Ca(ClO2)2 (calcium chlorite) [#68] by r2SCAN+rVV10 -> averaged Ca self-IFC 120 N/m, averaged Cl self-IFC 385 N/m, averaged O self-IFC 205 N/m
YAlTe3 [#40] by r2SCAN+rVV10 and r2SCAN -> αe 0.962, binding energy of the electron polaron 25 meV, polaron-renormalized electron effective mass 0.58 m_e, dimensionless Fröhlich hole–phonon coupling constant 0.863, hole polaron binding energy 22 meV, m_pol (holes) 0.49 m_e
Cu2MgSiSe3S [#8] by r2SCAN meta-GGA (remark: signs depend on the cell's orientation) -> Pockels coefficient r42 -1.22 pm/V, Pockels coefficient r51 1.15 pm/V, Pockels coefficient r23 -0.74 pm/V, Pockels coefficient r13 0.66 pm/V, Pockels coefficient r33 -0.35 pm/V, Pockels coefficient r62 0.14 pm/V
ThRh2 [#194], n-type carriers by HSE06+SOC -> S at carrier concentration 1e+18 cm⁻³ and T = 900 K 12 uV/K, S at carrier concentration 1e+19 cm⁻³ and T = 900 K 12 uV/K, S at carrier concentration 1e+20 cm⁻³ and T = 900 K 9 uV/K, S at carrier concentration 1e+21 cm⁻³ and T = 900 K -15 uV/K
Mg2FeNbO6 [#146] by r2SCAN+U and HSE06 -> maximum polar LO phonon wavenumber 801 1/cm
ZnInGaSe4 [#82], n-type carriers by r2SCAN+SOC -> S at carrier concentration 1e+18 cm⁻³ and T = 300 K -256 uV/K, S at carrier concentration 1e+19 cm⁻³ and T = 300 K -96 uV/K, S at carrier concentration 1e+20 cm⁻³ and T = 300 K -26 uV/K
SrAg2SiSeS3 [#1] by r2SCAN meta-GGA -> average longitudinal optical (LO) phonon energy 22 meV
BPSe4 [#82] by r2SCAN+SOC -> intrinsic carrier density at 900 K 1e+16 per cm³
double perovskite barium dysprosium niobate, p-type carriers by HSE06 hybrid DFT -> S at carrier concentration 1e+18 cm⁻³ and T = 900 K 852 uV/K, S at carrier concentration 1e+19 cm⁻³ and T = 900 K 654 uV/K, S at carrier concentration 1e+20 cm⁻³ and T = 900 K 456 uV/K, S at carrier concentration 1e+21 cm⁻³ and T = 900 K 258 uV/K
CaTiGeO5 [#15] by r2SCAN meta-GGA (remark: has imaginary modes; without LO-TO splitting) -> maximum zone-center phonon frequency (no LO-TO splitting) 882 1/cm
YSc2N3 [#71], at T = 600 K by r2SCAN meta-GGA -> a-axis lattice thermal conductivity 6.0 W/mK, κL along b 5.2 W/mK, κph ∥ c 4.6 W/mK
Ca5SeS4 [#12] by r2SCAN meta-GGA -> atomic volume 23.7 A^3/atom
Y2(SO4)3 [R-3c], holes by HSE06+SOC (remark: The holes are so heavy that they may hop rather than move in bands, which the calculation assumes) -> S at carrier concentration 1e+18 cm⁻³ and T = 300 K 748 uV/K, S at carrier concentration 1e+19 cm⁻³ and T = 300 K 550 uV/K, S at carrier concentration 1e+20 cm⁻³ and T = 300 K 353 uV/K, S at carrier concentration 1e+21 cm⁻³ and T = 300 K 164 uV/K
Ca2ScNbO6 [P21/c], holes by r2SCAN+SOC (remark: The holes are so heavy that they may hop rather than move in bands, which the calculation assumes) -> maximum power factor per unit relaxation time (PF/τ) at 300 K 19 ×10¹⁰ W/(m K² s), maximum power factor per unit relaxation time (PF/τ) at 600 K 25 ×10¹⁰ W/(m K² s), maximum power factor per unit relaxation time (PF/τ) at 900 K 29 ×10¹⁰ W/(m K² s)
CuScSeS [#12] by HSE06+SOC -> Seebeck coefficient S of the undoped material in its most conductive direction at 900 K 326 uV/K, thermopower S at 900 K (undoped, direction of second-highest electrical conductivity) -127 uV/K, undoped Seebeck coefficient along the third-best conducting direction at 900 K 635 uV/K
C10H16CoO10 [#2] by r2SCAN+U+rVV10 -> cv at 298 K 1.08 J g⁻¹ K⁻¹